formula & symmetry & case & method & remark & result \\
\hline
Sr2ZrTiO6 & P4/mmm, tetragonal & in the Ca2ZrTiO6 lattice & GGA-PBEsol & doubtful & orientationally averaged effective hole mass (harmonic average) 1.240 m₀ \\
InSbS3Se & P1, triclinic & - & LDA & - & orientationally averaged effective hole mass (harmonic average) 1.018 m₀ \\
YScTa2O8 & I-4 & on the lattice of YLuTa2O8 & GGA-PBEsol & - & orientationally averaged effective hole mass (harmonic average) 1.921 m₀ \\
Nb2MoO8 & Cmm2, orthorhombic & at 5 gigapascals & GLLB-SC & - & orientationally averaged effective hole mass (harmonic average) 2.420 m₀ \\
BaBi2Ga2O7 & R32, rhombohedral & in the BaBi2Al2O7 lattice & r²SCAN & - & orientationally averaged effective hole mass (harmonic average) 1.303 m₀ \\
Rb3SbF6 & R3, rhombohedral & +1% (0001) biaxial strain & HSE06 & doubtful & orientationally averaged effective hole mass (harmonic average) 6.663 m₀ \\
YScInN3 & Imm2, orthorhombic & -1.5% strain applied along the [001] axis & GGA-PBEsol & - & orientationally averaged effective hole mass (harmonic average) 0.560 m₀; total energy per atom referenced to zero strain 2.759 meV per atom; applied uniaxial stress (σ > 0 for tension) -4.525 GPa \\
BaGe7P10 & P1 & - & r2SCAN-L & doubtful & orientationally averaged effective hole mass (harmonic average) 0.731 m₀ \\
alpha-quartz GeO2 & P3121 & +0.75% uniaxial strain along [1-100] & r²SCAN & doubtful & orientationally averaged effective hole mass (harmonic average) 5.495 m₀ \\
C10H24Cu2N4O8 & P-1 & at 8 GPa & LDA & not the ground state; doubtful: the gap is so narrow that the bands may be inverted & orientationally averaged effective hole mass (harmonic average) 2.268 m₀ \\
C5H8N4O4 & Cc, monoclinic & - & LDA & - & orientationally averaged effective hole mass (harmonic average) 3.237 m₀ \\
Ge4SeTe3 & Cm, monoclinic & - & r2SCAN-L & - & orientationally averaged effective hole mass (harmonic average) 0.153 m₀ \\